DFT results

RPBE ΔSCF on r2SCAN+rVV10 geometries gives a surface Ru atom (bonded to 3 H and 9 Ru, and to N of the adsorbate; 0.3 Å above the adsorbate-free surface's top heavy atom) beside intact adsorbed NO on Ru(0001) with 1 ML of H in fcc sites (coverage = 0.99/nm2) (remark: a bond of the surface opens) an E$_{B}$(Ru 3d5/2) (E$_{F}$ = 0, calibrated to one experimental line) of 280.07 eV and a Ru 3d5/2 core-level shift with respect to the substrate line of 0.07 eV.